Simulation summary

r2SCAN run on orthorhombic Al₃PAs₂ (Imm2, orthorhombic) finished: direction-averaged hole mass m_h (harmonic mean) = 0.301 m₀
PBE run on KLiO8I2 (R-3m), at 7.5 GPa (remark: doubtful) finished: direction-averaged hole mass m_h (harmonic mean) = 1.746 m₀
PBEsol run on rutile (TiO₂), +4.5% shear strain between [001] and [100] finished: direction-averaged hole mass m_h (harmonic mean) = 3.200 m₀, elastic strain energy = 7.805 meV per atom, stress in shear = 5.372 GPa; vs lab value: unstrained TiO2 (anatase, I41/amd): hole mass 0.8 m_e
SCAN run on monoclinic Ta₂NbVO₁₀ (Pm, monoclinic) finished: direction-averaged hole mass m_h (harmonic mean) = 2.425 m₀
PBE run on orthorhombic Pb₂ZrSnO₆ (Pmm2, orthorhombic) (remark: doubtful) finished: direction-averaged hole mass m_h (harmonic mean) = 0.927 m₀
PBEsol run on tetragonal Cu₄TiS₄ (I4̄2m, tetragonal) finished: direction-averaged hole mass m_h (harmonic mean) = 1.273 m₀
PBE+D3 run on monoclinic Zn₂GeSiN₄ (Pc, monoclinic), +2.25% biaxial strain in the (001) plane finished: direction-averaged hole mass m_h (harmonic mean) = 1.096 m₀
r2SCAN+D3(BJ) run on trigonal In₃GaSe₄ (P3m1, trigonal) finished: direction-averaged hole mass m_h (harmonic mean) = 0.196 m₀
PBE+D3 run on MgZnO2 (P3m1), -2% biaxial strain in the (10-10) plane (remark: doubtful) finished: direction-averaged hole mass m_h (harmonic mean) = 0.767 m₀
TASK run on wurtzite GaP (P63mc), +1.5% uniaxial strain along [1-100], other dimensions held finished: direction-averaged hole mass m_h (harmonic mean) = 0.326 m₀; vs lab value: unstrained GaP (F-43m): hole mass 0.5 m_e (mean value)
PBE run on LiNbO3-type ZnSnO₃ (R3c, rhombohedral) (remark: doubtful) finished: direction-averaged hole mass m_h (harmonic mean) = 2.260 m₀
r2SCAN run on monoclinic MoO₂Br₂ (Cc, monoclinic), +1.5% shear strain between [001] and [010] finished: direction-averaged hole mass m_h (harmonic mean) = 1.398 m₀
revPBE run on tetragonal LuScO₂Br₂ (P4mm, tetragonal) (remark: doubtful) finished: direction-averaged hole mass m_h (harmonic mean) = 0.818 m₀
r2SCAN run on In5P4As (R3m), +2.25% shear strain between [0001] and [1-100] finished: direction-averaged hole mass m_h (harmonic mean) = 0.150 m₀, elastic strain energy = 1.124 meV per atom, stress in shear = 0.623 GPa
rev-vdW-DF2 run on monoclinic Ge₄SSe₂Te (Pm, monoclinic) finished: direction-averaged hole mass m_h (harmonic mean) = 0.524 m₀
LDA run on rhombohedral Cu₃NbSe₃S (R3m, rhombohedral) finished: direction-averaged hole mass m_h (harmonic mean) = 0.568 m₀
PBE run on GaSe, sheet finished: direction-averaged hole mass m_h (harmonic mean) = 3.166 m₀
PBE run on rhombohedral Pb₂SnTiO₆ (R3m, rhombohedral) (remark: doubtful) finished: direction-averaged hole mass m_h (harmonic mean) = 1.727 m₀
PW91 run on Sn₃GeS₈, sheet finished: direction-averaged hole mass m_h (harmonic mean) = 0.425 m₀
PBE run on PbHgS2 (P-4m2) finished: direction-averaged hole mass m_h (harmonic mean) = 1.036 m₀
PBEsol run on orthorhombic Ge₂N₂O (Cmc2₁, orthorhombic), -1% uniaxial strain along [001] finished: direction-averaged hole mass m_h (harmonic mean) = 1.666 m₀, elastic strain energy = 1.114 meV per atom, uniaxial stress σ (positive in tension) = -2.159 GPa
PBEsol run on rhombohedral Li₂TaNbO₆ (R3, rhombohedral), +0.8% uniaxial strain along [0001] finished: direction-averaged hole mass m_h (harmonic mean) = 1.826 m₀
AM05 run on rhombohedral ScAlO₃ (R3̄c, rhombohedral), at 15 GPa (remark: doubtful: the differences between the cells may be largely numerical noise or rounding) finished: direction-averaged hole mass m_h (harmonic mean) = 0.916 m₀
PBEsol run on rhombohedral GaAlO₃ (R3m, rhombohedral) finished: direction-averaged hole mass m_h (harmonic mean) = 0.763 m₀
PBE run on rhombohedral Sn₃PO₄F₃ (R3, rhombohedral) (remark: doubtful) finished: direction-averaged hole mass m_h (harmonic mean) = 3.933 m₀
LDA run on α-Ge₃N₄, +2.4% uniaxial strain along [0001] finished: direction-averaged hole mass m_h (harmonic mean) = 1.490 m₀
optB86b-vdW run on tetragonal BaGa₂HfO₆ (I4̄2m, tetragonal) finished: direction-averaged hole mass m_h (harmonic mean) = 1.041 m₀
PBE run on Ba2SrTi3O9 (Pm), -1.6% biaxial strain in the (001) plane finished: direction-averaged hole mass m_h (harmonic mean) = 1.374 m₀, elastic strain energy = 3.056 meV per atom, mean in-plane stress σ_∥ (positive = tensile) = -2.291 GPa
BLYP run on tetragonal KTcO₄ (I4₁/a, tetragonal), at 3 GPa (remark: doubtful) finished: direction-averaged hole mass m_h (harmonic mean) = 3.785 m₀
PBEsol run on quartz-type BeF₂ (P3₁21, trigonal) (remark: doubtful) finished: direction-averaged hole mass m_h (harmonic mean) = 7.146 m₀
WC run on hexagonal GaN (P6₃/mmc, hexagonal), at 1.5 GPa finished: direction-averaged hole mass m_h (harmonic mean) = 1.551 m₀; vs lab value: GaN (P63mc) at ambient pressure: hole mass 0.6 m_e (density-of-states)
rSCAN run on tetragonal NaLi₂F₃ (I4/mmm, tetragonal), +2% uniaxial strain along [001] finished: direction-averaged hole mass m_h (harmonic mean) = 2.436 m₀